Calculated properties

r2SCAN+rVV10 run on initially unpassivated copper (110) surface with oxygen adsorbed to an areal density of 1.4 atoms/nm², 0.72 nm² cell (remark: from a provisional projection) finished: mean O-Cu ICOHP (added O bonded to 3 Cu) = -2.33 eV, mean O-Cu bond order ICOBI (added O bonded to 3 Cu) = 0.29
r2SCAN+rVV10 run on 1T-PtS₂ (monolayer, free-standing), defect: S adatom (remark: depends on the cell's size; not checked against measurements) finished: binding energy of the free neutral atom to the sheet (positive if bound) = 2.42 eV
RPBE//r2SCAN+rVV10 run on amorphous InGaZnO₄ with no terminating surface groups, reaction H2 → H* + H* (dissociative adsorption), 1.16 nm² cell (remark: not checked against measurements; one patch of a glass that a learned potential made) finished: adsorption energy before reaction (negative if bound) = 0.01 eV, reaction energy (from the separated reactants to the product, at the best site found) = -0.75 eV
B3LYP-D4/C-PCM with no outer waters run on [V(H₂O)₆]2+ (solvent: water), octahedral, quartet finished: O-H bond length of the most positive H = 0.971 Å, zero-point energy = 384.9 kJ/mol, harmonic wavenumber of the symmetric stretch of the bonds to V = 336 cm-1, coordination number of V = 6
rev-vdW-DF2 run on CH₃NC(CH₂)NCH₂ adsorbed on the Ru (101̄1) facet finished: net Bader charge on the adsorbate = -0.90 e, work function change on adsorption (one adsorbate per 0.93 nm²) = -0.91 eV, highest harmonic wavenumber of the adsorbate = 3069 cm-1
r2SCAN-D4//ωB97X-D3(BJ) run on homogeneous gas reaction in which TaF₅ and Si₂H₆ swap ligands to yield TaHF₄ and SiH₃SiH₂F (remark: not checked against measurements) finished: reaction enthalpy at 298 K = 64.2 kJ/mol
r2SCAN+rVV10 run on amorphous Ta₂O₅ network, one He atom, at one cell's bottleneck, in a ring of 5 Ta and 5 O atoms, centred 1.84 Å from the nearest atom of the undisturbed glass, closest contact He to O 2.37 Å (remark: not checked against measurements; a learned potential made the glass) finished: barrier to permeation (highest point of the easiest path through the glass, relative to the free gas) = 0.31 eV, barrier to diffusion (highest point of the easiest path through the glass, relative to the lowest site) = 0.34 eV, zero-point correction to the barrier to permeation = 0.05 eV
RPBE on r2SCAN geometries run on Ti₂AlN (P6₃/mmc), interstitial Si (Siᵢ) diffusion (remark: not checked against measurements) finished: migration barrier (within the (001) plane) = 0.37 eV, upper bound on the migration barrier (in all three dimensions) = 6.39 eV, solution energy at the highest saddle (against bulk Si) = 1.79 eV
r2SCAN+rVV10 with spin–orbit coupling run on free-standing 1T-SnS₂ monolayer with Ge at the Sn site (remark: such values missed their lab check) finished: transition level above valence band (-1/-2) = 2.76 eV, transition level below conduction band (-1/-2) = -0.81 eV, transition level relative to the vacuum level (-1/-2) = -4.35 eV, transition level above valence band (+2/0) = -0.12 eV, transition level below conduction band (+2/0) = 2.08 eV, transition level relative to the vacuum level (+2/0) = -7.23 eV
optB88-vdW//rev-vdW-DF2 run on dissociation of adsorbed SiHI₃ into SiI₃* and H* on Si-terminated t-WSi₂(112) (tetragonal) (remark: not checked against measurements; a pose with a barely broken bond is lower) finished: reaction energy (each species adsorbed separately) = -1.43 eV
RPBE run on S substituting for Al at the Σ3 (112)[1-10] symmetric tilt grain boundary in CsCl-type IrAl, one solute atom per 0.88 nm² (remark: not checked against measurements) finished: segregation energy from a substitutional site in bulk IrAl (negative if bound) (most stable site) = -1.40 eV
DFT (r2SCAN) run on w-Ga₀.₇₅Sc₀.₂₅N with mutually compensating cation and nitrogen vacancies (4.17% and 4.17% of the respective sublattices), stress-free, one quasi-random Ga34Sc12N46 cell, uniform polarization reversal through the layered hexagonal structure (remark: the same calculation in r2SCAN+rVV10 missed its lab check; includes an atom's hop to another site; real films switch at far lower fields) finished: intrinsic coercive field from the path's steepest slope (forward) = 32.2 MV/cm, intrinsic coercive field from the path's steepest slope (backward) = 31.9 MV/cm
RPBE ΔSCF on r2SCAN+rVV10 geometries run on Si-terminated bare CoSi₂(111) surface (outermost trilayer Si-Co-Si), surface Co atom (bonded to 7 Si, and to Se of the adsorbate; 0.4 Å below the adsorbate-free surface's top heavy atom) beside intact adsorbed H2Se, coverage 0.91 per nm² (remark: its lab check passed, but had no case like this; at best metastable, as a reacted form is lower) finished: core-level Co 2p3/2 binding-energy shift (relative to the substrate's own line) = -0.20 eV
optB88-vdW//rev-vdW-DF2 run on the reaction SiH4* + Cl* → SiH3* + HCl* on Si-terminated MnP-type RhSi(011) (axes b < a < c) (remark: the same calculation in rev-vdW-DF2 missed its lab check) finished: activation barrier from the separately adsorbed reactants = 1.53 eV
DFT (r2SCAN) run on Ru_i in amorphous Ta₃N₅, charge +2, mean over cells' lowest sites (remark: this method missed its lab check; a learned potential made the glass) finished: distance from Ru to its nearest atom = 1.99 Å
HSE06 on r2SCAN geometries run on BN (F4̄3m), in tension along [110], other stresses relaxed (remark: the same calculation in r2SCAN missed its lab check; in r2SCAN an instability sets in before the peak) finished: ideal tensile strength (estimated at r2SCAN's peak strain) = 94.5 GPa
ωB97M-V//ωB97X-D3(BJ) run on dissociation of TiHF₃ into TiHF₂ and F in the gas phase (remark: not checked against measurements) finished: bond dissociation energy at 0 K = 5.81 eV
DFT (r2SCAN) run on As substituting for Si at the coincidence interface of B20 CoSi(001) with Ta-terminated WC-type TaN(0001), most stable site, one solute atom per 1.54 nm², matched at 8:21 surface cells, rotated by 0°, TaN strained by -0.5% and -1.5% (remark: an idealized interface, with no sites tried inside the TaN; the host has moments that may be an artifact; the interface was relaxed in a higher electronic state) finished: shortest As-Co distance from the solute = 2.32 Å, shortest As-Si distance from the solute = 2.56 Å, shortest As-Ta distance from the solute = 2.66 Å, Bader charge of the As solute = -0.47 e, Voronoi volume of the As solute = 13.2 Å³
r2SCAN+rVV10 run on single molybdenum adatom on two pseudomorphic layers of Ag on Mo(110) (remark: the added element's arrangement is assumed) finished: distance to the nearest Ag atom (at its lowest site) = 2.85 Å, height above the clean surface's outermost atom (at its lowest site) = 2.12 Å, Bader charge (at its lowest site) = 0.39 e, magnitude of its Hirshfeld spin moment (at its lowest site) = 4.52 μB
r2SCAN+rVV10 run on V_O near the a-La₂O₃/a-SiO₂ interface, 1.8 Å into the amorphous La2O3 from interface 1, total charge 0, reaction: the O vacancy + H2 → 2 H on its cations (remark: one path at one site in one model; the products have a lower arrangement; a lower spin state wasn't relaxed; not checked against measurements) finished: energy of the final state relative to the neutral site alone and H2 in the gas = -2.32 eV
HSE06-D3(BJ)//r2SCAN+rVV10 with a ωB97M-V cluster correction run on Ge(111), with one H on each top Ge atom, etch step (*Ge)3GeF + HF(g) → (*Ge)2GeF2 + *GeH (HF breaking the Ge-Ge back bond), 1.25 nm² cell (remark: not checked against measurements) finished: adsorption energy before reaction (negative if bound) = -0.40 eV, reaction energy (from the separated reactants to the product) = 0.34 eV
r2SCAN-D4//ωB97X-D3(BJ) run on reaction Mo(CO)₃(PF₃)(g) + e⁻ → Mo(CO)₃⁻(g) + PF₃(g) (remark: not checked against measurements) finished: thermochemical threshold energy at 0 K = 0.12 eV
DFT (r2SCAN) run on α-Ga₂O₃ (R3̄c), Si in an interstitial position (Siᵢ) finished: Bader charge of the Si atom (defect charge +4) = 3.32 e, Bader charge of the Si atom (defect charge +2) = 2.33 e
optB88-vdW//rev-vdW-DF2 run on Ir(cyclo[CCHCHCHCH]) adsorbed on Ir(211) (remark: the same calculation in rev-vdW-DF2 missed its lab check) finished: formation energy (against Ir(s), CH4(g) and H2(g)) = 4.42 eV
B2GP-PLYP-D3(BJ)//ωB97X-D3(BJ) run on the gas-phase dissociative electron attachment e⁻ + Al(OSiH3) → Al⁻ + SiH3O (remark: not checked against measurements) finished: thermochemical threshold energy at 0 K = 5.69 eV
ωB97M-V//ωB97X-D3(BJ) run on gas-phase ion-pair formation e⁻ + BF3(PMe3) → BF2(PMe3)⁺ + F⁻ + e⁻ (remark: not checked against measurements) finished: thermochemical threshold energy at 0 K = 8.42 eV
CCSD(T)//ωB97X-D3(BJ) run on dissociative electron capture by gaseous BCl₂(OH) to give BCl(OH) + Cl⁻ (remark: not checked against measurements) finished: thermochemical threshold energy at 0 K = 1.59 eV
CCSD(T)//ωB97X-D3(BJ) run on the gas-phase dissociation ZnMe(iPr) → Zn(iPr) + CH3 (remark: not checked against measurements) finished: bond dissociation energy at 0 K = 3.08 eV
PBE0-D3(BJ)//ωB97X-D3(BJ) run on gaseous MoCpF2, name: (cyclopentadienyl)difluoromolybdenum (remark: not checked against measurements) finished: anion vertical detachment energy = 1.34 eV
ωB97M-V//ωB97X-D3(BJ) run on homogeneous gas reaction in which TaI₅ and Zn(C₂H₅)₂ swap ligands to yield Ta(C₂H₅)I₄ and Zn(C₂H₅)I (remark: not checked against measurements) finished: reaction enthalpy at 298 K = -74.2 kJ/mol, Gibbs energy of reaction at 100 °C and 1 bar = -76.5 kJ/mol, Gibbs energy of reaction at 200 °C and 1 bar = -77.4 kJ/mol, Gibbs energy of reaction at 300 °C and 1 bar = -78.5 kJ/mol, Gibbs energy of reaction at 400 °C and 1 bar = -79.5 kJ/mol
DFT (r2SCAN) run on amorphous In-Ga-Zn oxide (In:Ga:Zn = 3:2:1), In atom (neighbours O at 2.13, 2.17, 2.25, 2.32 and 2.34 Å; nearest metal Ga at 3.08 Å; 2.16 Å from the defect) with the most spin in its sphere at an O vacancy (charge +1; the missing O was bonded to 1 In, 1 Ga and 1 Zn; nearest metals In at 2.2 Å, Ga at 2.5 Å, Zn at 2.6 Å, Zn at 2.7 Å and In at 3.4 Å) (remark: a learned potential made the glass; it may ionize in a larger cell; this form is never the stable one in HSE06) finished: net s spin on the atom (in its PAW sphere) = 0.108 electrons, net p spin on the atom (in its PAW sphere) = 0.035 electrons, net d spin on the atom (in its PAW sphere) = 0.001 electrons
RPBE on rev-vdW-DF2 geometries run on single Ga atom on freestanding pristine monolayer 1H-TaS₂ (remark: not checked against measurements) finished: barrier to pass through the sheet from where it lands = 4.74 eV